Calculated properties

Task: estimate the RPBE//r2SCAN+rVV10 result for a neutral S atom on Ge's site in clean Ge(001) 2×1 (1.28 nm² slab cell) (remark: r2SCAN+rVV10 missed its lab check; includes a rearrangement of the surface; may include the trapping of the dopant's carrier).
Answer: segregation energy to the 4th atomic layer from the 9th, under a dimer row (negative = energetically favored) -1.14 eV

Q: What does r2SCAN with semicore states give for a Ga atom (bonded to 5 O at 1.87 to 1.98 Å) in a-In–Ga–Zn–O with cation ratio In:Ga:Zn = 2:1:3 (defect-free, melt-quenched sample 3) (remark: such values missed their lab check; a learned potential made the glass)?
A: The C_Q(⁷¹Ga) is 12.0 MHz.

Task: estimate the HSE06 result for the Sb_Si–Se_Si center in Si (charge 0, spin 1/2, about C3v symmetry, nucleus: Si with 4 Si at 2.35 to 2.36 Å, 3.86 Å from the atom with the most spin, mean of 3 alike) (remark: probably depends on the cell's size; the isotropic part lacks core polarization).
Answer: ²⁹Si A-tensor principal component of least magnitude -13.7 MHz, intermediate-magnitude principal value of the ²⁹Si hyperfine tensor -13.9 MHz and silicon-29 hyperfine interaction along the principal axis of strongest coupling -16.2 MHz

Task: estimate the HSE06 result for a normal As–As bond plus one extra F atom near the interface of Al2O3 with As-terminated GaAs(001) (1.0 Å below the upper Al2O3/As-terminated GaAs(001) interface (interface 1), in the GaAs) (remark: one site in one model; shallow levels aren't counted; the passivant doesn't stay bonded at the defect; the defect moves or rebonds away from this site; includes a wider rearrangement of the stack).
Answer: stable charge state across the GaAs band gap -1 e

Task: estimate the ωB97M-V/C-PCM//B3LYP-D4 result for the aqueous cleavage of the Ta-O bond of TaO(OH)2-OTaO(OH)2 (a cluster model of Ta2O5) by HCl (3 further explicit waters, etchant at 1 mol/L, its parts already together, a path on which the metal first binds the new group) (remark: this method missed its lab check; the change with temperature is unreliable; rough, as its top isn't a saddle; the metal has fewer neighbors than in many solids, so may react far more easily than its film; the metal may hold too few waters; ωB97M-V's barriers on metals are below measured ones; forms with a further bridge, which can be much lower, were left out).
Answer: common logarithm of the transition-state theory (TST) rate per bond per second with 1 molar pre-associated etchant at 80 °C -1.4

Task: estimate the HISS + one-dimensional multiphonon theory with HSE06 coupling result for the Si_Ga–V_In center in monoclinic GaInO4Zn (P2/m, No. 10) (with an ordered cation distribution, In sublattice site surrounded by 6 O at 2.19 Å on average, net spin moment 2 μB when the charge is 0 and 1 μB when it is -1) (remark: one charge is never the lowest (negative U); the same atoms are lower as another defect; from an extrapolated curve; near or past the s-wave limit, so it only shows fast capture; such values missed their lab check badly, and real capture can be far faster).
Answer: hole capture cross section by direct multiphonon emission at room temperature for the defect in charge state -1 8.9e-14 cm²

Q: What does RPBE//rev-vdW-DF2 give for the surface reaction SiH2Cl2(ads) → SiHCl2(ads) + H(ads) on Co/Si-terminated CoSi(100) with 13.7 Si adatoms per nm² (simulation cell of 1.17 nm² in the surface plane) (remark: it binds differently on the clean surface)?
A: The transition-state destabilisation relative to the clean surface, both energies referenced to the gas (positive = less stable) is 1.22 eV.

Q: What does RPBE//r2SCAN+rVV10 give for the etch step (*N)SiF3 + FNO(g) → *N(NO) + SiF4(g) (FNO breaking the last Si-N back bond; once the site has reacted with 2 HF) on NH2/NH-terminated β-Si3N4(0001) (6.0 NH2/nm², 6.0 NH/nm²) (periodic slab with a lateral area of 1.50 nm²) (remark: r2SCAN+rVV10 missed its lab check on barriers; a lower path may exist)?
A: The activation energy from the adsorbed state is 0.94 eV, the transition-state energy relative to the separated reactants is 0.85 eV and the reverse barrier height measured from the adsorbed product state is 1.93 eV.